According to DFT-LDA, CuBiS2 (P3m1) (at 6 gigapascals) has a DOS within ~0.2 eV of EF of 0.534 states/eV per atom and an average electron speed at the Fermi level of 4.505 10⁵ m/s.

At the rSCAN level, NbW (Cmmm) shows a DOS within ~0.2 eV of EF of 0.605 states/eV per atom and an average electron speed at the Fermi level of 7.710 10⁵ m/s.

According to DFT (r2SCAN), TaW3Ag (Cm) (remark: doubtful: the average over energy may be far from the value at the Fermi level itself, and can even change the other way) has a DOS within ~0.2 eV of EF of 0.618 states/eV per atom.

At the DFT (PBE) level, IrRhNiAl3 (P4mm) shows a DOS within ~0.2 eV of EF of 0.424 states/eV per atom.

According to DFT (r2SCAN), corundum-type V2O3 (R-3c) (+3% uniaxial strain along [0001]) has a DOS within ~0.2 eV of EF of 0.516 states/eV per atom, a near-EF spin polarization of 100 % and a maximum atom-resolved spin moment of 1.896 Bohr magnetons. In the lab, unstrained V2O3 (R-3c) shows an ordered moment of 1.2 μB (for V).

At the DFT (PBE) level, Al2NP (P-4m2) (+2.4% (110) biaxial strain, out-of-plane dimension fixed) (remark: doubtful) shows a DOS within ~0.2 eV of EF of 0.079 states/eV per atom.

At the DFT (PBEsol) level, palladium silicide (Pd2Si) (P63/mmc) (at the lattice parameters of Ni2Si) shows a DOS within ~0.2 eV of EF of 0.323 states/eV per atom.

According to MS2, trichromium silicide (Cr3Si) (Fm-3m) (under biaxial strain of +3% in the (110) plane) (remark: doubtful) has a DOS within ~0.2 eV of EF of 0.431 states/eV per atom, an average electron speed at the Fermi level of 3.046 10⁵ m/s, a near-EF spin polarization of -97.12 %, a maximum atom-resolved spin moment of 1.730 Bohr magnetons, a strain energy of 25.21 meV atom⁻¹ and an average in-plane stress (tensile positive) of 10.99 GPa.

At the vdW-DF-cx level, platinum monogermanide (PtGe) (P63mc) shows a DOS within ~0.2 eV of EF of 0.424 states/eV per atom, an average electron speed at the Fermi level of 3.872 10⁵ m/s and a relative total energy (Pnma phase taken as zero) of 289.4 meV atom⁻¹.

At the DFT (r2SCAN) level, TiMo3N4 (P2/m) (under biaxial strain of -2.4% in the (100) plane) shows a DOS within ~0.2 eV of EF of 0.428 states/eV per atom, a strain energy of 27.13 meV atom⁻¹ and an average in-plane stress (tensile positive) of -18.38 GPa.

According to DFT (PBEsol), RuB4 (Pnnm) (at 8 GPa) has a DOS within ~0.2 eV of EF of 0.249 states/eV per atom.

According to DFT (PBE), Ba2HfTe4 (I4/mmm) (+2.4% biaxial strain in the (001) plane, other dimensions held) (remark: doubtful) has a DOS within ~0.2 eV of EF of 0.089 states/eV per atom.